r2SCAN+rVV10 gives the reaction Si-H* + V(NMe2)4 → Si-V(NMe2)3* + HNMe2 (ligand exchange on a hydrogen-ended surface) on Si(100)-(2×1), with one H on each dimer atom (1.18 nm² cell) (remark: not checked against measurements) an energy of adsorption before reaction, with negative values for bound states of -0.65 eV, a reaction energy with both reactants and products at infinite separation of -0.16 eV, an E(adsorbed products) − E(separated reactants), before desorption of -0.13 eV and a desorption energy E_des (gaseous product) of -0.03 eV.
optB88-vdW//rev-vdW-DF2 gives HCO on Ru(10-15) precovered with C7H11 (2,4-dimethylpentadienyl) at 1.2 per nm² (1.69 nm² cell, dmpd: 2,4-dimethylpentadienyl) (remark: the same calculation in rev-vdW-DF2 missed its lab check on clean surfaces; the clean surface's cell may differ in width) an adsorption energy penalty vs. the clean surface (positive = weaker binding) of -0.04 eV.
r2SCAN on r2SCAN+rVV10 geometries gives 2H-phase MoSe2 (P63/mmc) with 2.08% Ge-for-Se substitution (dopant concentration 6.7×10²⁰ cm⁻³) (bulk layered host at its undoped r2SCAN+rVV10 lattice constants, regularly spaced neutral dopants, without spin-orbit effects) (remark: not checked against measurements; the valence band edge is ill-defined) a shift of the lowest VBM sublevel (doped − undoped) of -0.079 eV, a lowest-sublevel spectral weight of the split valence band edge Ev of 80 %, a dopant-induced energy shift of the second-lowest-lying state split from the valence-band edge of 0.556 eV and a SW of the 2nd-lowest VBM sublevel of 18 %.
DD-r2SCAN gives a substitutional Sb impurity at the Zn site in ZnO (zinc oxide) (total spin moment of 0 μB in the +3 charge state and 1 μB in the +2 charge state, with a metastable structure in the +3 charge state) (remark: one charge is never the lowest (negative U); from an extrapolated curve; such values missed their lab check) a reorganisation energy λ for q = +2, starting at the q = +3 equilibrium geometry of 0.85 eV and a Huang–Rhys factor in charge state +2, starting from the geometry of charge state +3 of 24.